Simulation summary

Crystal, System, Theory, Remark, Activation barrier from the adsorbed reactant [eV]
reaction cyclo[C(CH2CH3)(O)CHCHCHCHCH]* → PhEt* + O* on Ru(0001), PhEt: ethylbenzene, RPBE//rev-vdW-DF2, -, 0.44
reaction Mo((CH3)3CN)2(N(CH3)2)2* → Mo(CH3C(CH2)(CH3)N)((CH3)3CN)(N(CH3)2)2* + H* on Mo(110) precovered with 1.7 N(CH3)2 per nm², in-plane cell area 1.75 nm², RPBE//rev-vdW-DF2, "the reactant is unbound in this method, so this means little", 0.64